Calculated properties

Formula & Symmetry & Theory & Result \\
\hline
LaMg3Ga2 & C2/m & r2SCAN & resistivity times mean free path along worst axis 30.3 ×10⁻¹⁶ Ω m² \\
cubic MgZrNiZn & F$\bar{4}$3m, No. 216 & r2SCAN & permittivity at 633 nm (ε1) 2.6; permittivity at 633 nm (ε2) 13 \\
tetragonal VCo$_6$Si & P4/mmm, No. 123 & r2SCAN & states at the Fermi level per eV per atom of its element (V 3d) 0.48; states at the Fermi level per eV per atom of its element (Co 3d) 1.06; states at the Fermi level per eV per atom of its element (Si 3p) 0.41 \\
monoclinic Hg$_2$SnF$_8$ & C2/m, No. 12 & r2SCAN & volume 14.4 Å³/atom \\
V2Mo2Al3 & R-3m & r2SCAN & reflectance (450 nm) 53 %; reflectance (550 nm) 60 %; reflectance (633 nm) 56 %; reflectance (650 nm) 56 % \\
W4PCl11 & P1 & r2SCAN+U+rVV10 & computed least direct gap 1.96 eV; computed band gap with spin-orbit coupling 1.88 eV \\
Na2AsBr5 & No. 5 & r2SCAN+rVV10 & hole mass (at 5° from c) 1.4 m_e; hole mass (along b) 2.7 m_e; hole mass (at 5° from the normal to the bc plane) 7.6 m_e \\
tetragonal sodium aluminate & P4$_1$2$_1$2, No. 92 & r2SCAN & elastic constant (C11) 110 GPa; elastic constant (C12) 51.2 GPa; elastic constant (C13) 83.0 GPa; elastic constant (C33) 169 GPa; elastic constant (C44) 68.2 GPa; elastic constant (C66) 41.6 GPa \\